Within transition-state theory on rev-vdW-DF2//r2SCAN+rVV10, the reaction O-H* + MoO2Cl2 → O-MoO2Cl* + HCl at a full inhibitor layer of butyltrihydroxysilane (bound by Si(nBu)(OH)3 + H* → SiC4H11O2* + H2O; 2.8 per nm²) on amorphous SiO₂ surface with an OH density of 4.1 nm⁻² (lateral cell area 1.45 nm², under 10 Pa of gas) (remark: not checked against measurements; an unconfirmed saddle; one patch of a glass that a learned potential made; the separated products may be too high; the slab has a lower form; with estimated vibrations) is found to have a log10 of the net rate per site in s⁻¹, ignoring competing reactions (250 °C) of -6.1, a log10 of the net rate per site in s⁻¹, ignoring competing reactions (400 °C) of -5.0 and a log10 of the net rate per site in s⁻¹, ignoring competing reactions (550 °C) of -4.2.
Within transition-state theory on ωB97M-V//r2SCAN+rVV10, the reaction O-H* + AlMe2(OiPr) → O-AlMe2* + iPrOH (AlMe2(OiPr) = isopropoxodimethylaluminium) at a full inhibitor layer of bis(dimethylamino)dimethylsilane (bound by SiMe2(NMe2)2 + H* → SiC4H12N* + C2H7N; 1.8 per nm²), less one molecule per cell, on amorphous Al₂O₃ surface with an OH density of 7.2 nm⁻² (lateral cell area 1.11 nm², under 10 Pa of gas) (remark: not checked against measurements; one patch of a glass that a learned potential made; the slab has a lower form; with estimated vibrations) is found to have a log10 of the net rate per site in s⁻¹, ignoring competing reactions (150 °C) of 2.4, a log10 of the net rate per site in s⁻¹, ignoring competing reactions (250 °C) of 4.2 and a log10 of the net rate per site in s⁻¹, ignoring competing reactions (350 °C) of 4.3.
The reaction C4H11OSi* + H2 → SiMe3(OMe) + H* at a full inhibitor layer of methoxytrimethylsilane (bound by SiMe3(OMe) → SiC4H11O* + ½ H2; 2.6 per nm²) on Mo (110), bare (lateral cell area 1.54 nm², under 10 Pa of gas) was studied in transition-state theory on r2SCAN+rVV10 (remark: this method missed its lab check on layers' densities and losses; a barrierless path may exist; a higher saddle may lie on the way; a lower path may exist; the adsorbed molecule has a nearly broken bond; the saddle covers only part of the step), where its log10 of the net rate per site in s⁻¹, ignoring competing reactions (150 °C) equals -7.5, its log10 of the net rate per site in s⁻¹, ignoring competing reactions (250 °C) equals -3.4, its log10 of the net rate per site in s⁻¹, ignoring competing reactions (350 °C) equals -0.7 and its log10 of the net rate per site in s⁻¹, ignoring competing reactions (450 °C) equals 1.2.
Within transition-state theory on rev-vdW-DF2//r2SCAN+rVV10, the reaction O-H* + MoO2Cl2 → O-MoO2Cl* + HCl at a full inhibitor layer of aniline (bound by aniline + OH* → C6H6N* + H2O; 2.7 per nm²) on model native oxide of Mo: a-MoO₃, 4.1 OH nm⁻² (lateral cell area 1.46 nm², under 10 Pa of gas) (remark: not checked against measurements; from a constrained structure, not a true saddle; one patch of a glass that a learned potential made; with estimated vibrations) is found to have a log10 of the net rate per site in s⁻¹, ignoring competing reactions (250 °C) of -2.9, a log10 of the net rate per site in s⁻¹, ignoring competing reactions (400 °C) of -2.5 and a log10 of the net rate per site in s⁻¹, ignoring competing reactions (550 °C) of -2.2.
Within transition-state theory on r2SCAN+rVV10, the reaction SiH3(NiPr2) → SiH2(NiPr2)* + H* (SiH3(NiPr2) = (diisopropylamino)silane) at a full inhibitor layer of butanethiol (bound by BuSH → C4H9* + S* + ½ H2; 2.7 per nm²), less one molecule per cell, on W (110), bare (lateral cell area 1.48 nm², under 10 Pa of gas) (remark: not checked against measurements; assumes that the H is carried off; from a constrained structure, not a true saddle; with estimated vibrations) is found to have a log10 of the net rate per site in s⁻¹, ignoring competing reactions (150 °C) of 4.3, a log10 of the net rate per site in s⁻¹, ignoring competing reactions (250 °C) of 4.3 and a log10 of the net rate per site in s⁻¹, ignoring competing reactions (350 °C) of 4.3.
Within transition-state theory on rev-vdW-DF2//r2SCAN+rVV10, the reaction [C6H17N2Si]* + TiCl4 → Cl* + [C6H17N2Si]TiCl3* at a full inhibitor layer of bis(dimethylamino)dimethylsilane (bound by SiMe2(NMe2)2 → SiC6H17N2* + ½ H2; 1.9 per nm²) on Ru (0001), bare (lateral cell area 1.57 nm², under 10 Pa of gas) (remark: not checked against measurements; from a constrained structure, not a true saddle; the adsorbed precursor is ionized, so this holds only at about one per cell; the product can fall back, so it assumes a further step that takes 1 s; with estimated vibrations) is found to have a log10 of the net rate per site in s⁻¹, ignoring competing reactions (150 °C) of -6.7, a log10 of the net rate per site in s⁻¹, ignoring competing reactions (250 °C) of -7.8 and a log10 of the net rate per site in s⁻¹, ignoring competing reactions (350 °C) of -8.6.
The reaction O-H* + Ru(tmm)(CO)3 → O-Ru(CO)3(tmm·H)* (Ru(tmm)(CO)3 = tricarbonyl(trimethylenemethane)ruthenium) at a full inhibitor layer of trimethoxy(propyl)silane (bound by Si(nPr)(OMe)3 + H* → SiC5H13O2* + CH4O; 1.8 per nm²) on O-terminated TiN(111) with 1 ML O on the sites of the next N layer and H on 1/3 of the O atoms (lateral cell area 1.62 nm², under 10 Pa of gas) was studied in transition-state theory on rev-vdW-DF2//r2SCAN+rVV10 (remark: not checked against measurements; from a constrained structure, not a true saddle; the product can fall back, so it assumes a further step that takes 1 s; with estimated vibrations), where its log10 of the net rate per site in s⁻¹, ignoring competing reactions (150 °C) equals -27.0, its log10 of the net rate per site in s⁻¹, ignoring competing reactions (250 °C) equals -24.5 and its log10 of the net rate per site in s⁻¹, ignoring competing reactions (350 °C) equals -22.8.
Within transition-state theory on HSE06-D3(BJ)//r2SCAN+rVV10, the reaction [C4H11O3P]* + Ru(tmm)(CO)3 → [C4H11O3P]Ru(tmm)(CO)2* + CO (Ru(tmm)(CO)3 = tricarbonyl(trimethylenemethane)ruthenium) at a full inhibitor layer of butylphosphonic acid (bound by BuPO3H2 + OH* → PC4H10O3* + H2O; 3.4 per nm²) on amorphous TiO₂ surface with an OH density of 4.1 nm⁻² (lateral cell area 1.46 nm², under 10 Pa of gas) (remark: not checked against measurements; an unconfirmed saddle; one patch of a glass that a learned potential made; the separated products may be too high; with estimated vibrations) is found to have a log10 of the net rate per site in s⁻¹, ignoring competing reactions (150 °C) of -14.0, a log10 of the net rate per site in s⁻¹, ignoring competing reactions (250 °C) of -11.5 and a log10 of the net rate per site in s⁻¹, ignoring competing reactions (350 °C) of -9.8.
The reaction OH* + BuSH → SBu* + H2O (BuSH = butanethiol) on β-Si₃N₄(0001) with mixed OH/NH termination (6.0 and 6.0 groups per nm², respectively) (lateral cell area 1.50 nm², under 10 Pa of gas) was studied in transition-state theory on HSE06-D3(BJ)//r2SCAN+rVV10 (remark: r2SCAN+rVV10 missed its lab check on sticking probabilities; the slab has a lower form), where its log10 of the net rate per site in s⁻¹, ignoring competing reactions (150 °C) equals -23.4, its log10 of the net rate per site in s⁻¹, ignoring competing reactions (250 °C) equals -19.3, its log10 of the net rate per site in s⁻¹, ignoring competing reactions (350 °C) equals -16.4 and its log10 of the net rate per site in s⁻¹, ignoring competing reactions (450 °C) equals -14.4.
The reaction [C6H5S]* + Ru(tmm)(CO)3 → [C6H5S]Ru(tmm)(CO)2* + CO (Ru(tmm)(CO)3 = tricarbonyl(trimethylenemethane)ruthenium) at a full inhibitor layer of benzenethiol (bound by PhSH → C6H5S* + ½ H2; 5.4 per nm²) on bare Cu(111) (1.48 nm² cell, gas at 10 Pa) was studied in transition-state theory on optB88-vdW//r2SCAN+rVV10 (remark: not checked against measurements; from a constrained structure, not a true saddle; the final products' energy is unknown; with estimated vibrations), where its log10 of the net rate per site in s⁻¹, ignoring competing reactions (150 °C) equals -110.3, its log10 of the net rate per site in s⁻¹, ignoring competing reactions (250 °C) equals -89.4 and its log10 of the net rate per site in s⁻¹, ignoring competing reactions (350 °C) equals -75.1.
The reaction O-H* + Mo(NtBu)2(NMe2)2 → O-Mo(NtBu)(NHtBu)(NMe2)2* (Mo(NtBu)2(NMe2)2 = bis(tert-butylimido)bis(dimethylamido)molybdenum) on hydroxylated ZrO₂(1̄11) in the monoclinic phase, with 4.5 bridging OH/nm² (lateral cell area 1.33 nm², under 10 Pa of gas) was studied in transition-state theory on r2SCAN+rVV10 (remark: this method missed its lab check on sticking probabilities; includes a rearrangement of the surface; the product can fall back, so it assumes a further step that takes 1 s; the product is barely a minimum), where its log10 of the net rate per site in s⁻¹, ignoring competing reactions (150 °C) equals -4.1, its log10 of the net rate per site in s⁻¹, ignoring competing reactions (250 °C) equals -3.9, its log10 of the net rate per site in s⁻¹, ignoring competing reactions (350 °C) equals -6.5 and its log10 of the net rate per site in s⁻¹, ignoring competing reactions (450 °C) equals -8.5.
Within transition-state theory on rev-vdW-DF2//r2SCAN+rVV10, the reaction Ru(tmm)(CO)3 → Ru(tmm)(CO)2* + CO* (Ru(tmm)(CO)3 = tricarbonyl(trimethylenemethane)ruthenium) at a full inhibitor layer of 3-hexyne (bound by hexyne → C6H9* + H*; 2.6 per nm²) on clean (001) surface of C54-TiSi₂ (lateral cell area 1.57 nm², under 10 Pa of gas) (remark: not checked against measurements; an unconfirmed saddle; the product can fall back, so it assumes a further step that takes 1 s; the slab has a lower form; with estimated vibrations) is found to have a log10 of the net rate per site in s⁻¹, ignoring competing reactions (150 °C) of -18.9, a log10 of the net rate per site in s⁻¹, ignoring competing reactions (250 °C) of -18.2 and a log10 of the net rate per site in s⁻¹, ignoring competing reactions (350 °C) of -17.7.
The reaction EtOH → OEt* + H* (by O-H scission; EtOH = ethanol) on Pt (111), bare (lateral cell area 1.07 nm², under 10 Pa of gas) was studied in transition-state theory on r2SCAN+rVV10 (remark: this method missed its lab check on sticking probabilities; assumes that the H is carried off; its electronic state is in doubt; with estimated vibrations), where its log10 of the net rate per site in s⁻¹, ignoring competing reactions (150 °C) equals 1.3, its log10 of the net rate per site in s⁻¹, ignoring competing reactions (250 °C) equals 1.0, its log10 of the net rate per site in s⁻¹, ignoring competing reactions (350 °C) equals 0.9 and its log10 of the net rate per site in s⁻¹, ignoring competing reactions (450 °C) equals 0.8.
Within transition-state theory on HSE06-D3(BJ)//r2SCAN+rVV10, the reaction Hf(NMe2)4 → HfC8H24N4(H2)* (in which the surface's O-H bond parts, with what it took from the surface in brackets; Hf(NMe2)4 = tetrakis(dimethylamido)hafnium) on amorphous WO3 with 4.1 OH per nm² (a model of tungsten's native oxide) (1.46 nm² cell, gas at 10 Pa) (remark: r2SCAN+rVV10 missed its lab check on sticking probabilities; no saddle was found; one patch of a glass that a learned potential made; the product can fall back, so it assumes a further step that takes 1 s) is found to have a log10 of the net rate per site in s⁻¹, ignoring competing reactions (150 °C) of 4.1, a log10 of the net rate per site in s⁻¹, ignoring competing reactions (250 °C) of 4.1, a log10 of the net rate per site in s⁻¹, ignoring competing reactions (350 °C) of 4.0 and a log10 of the net rate per site in s⁻¹, ignoring competing reactions (450 °C) of 4.0.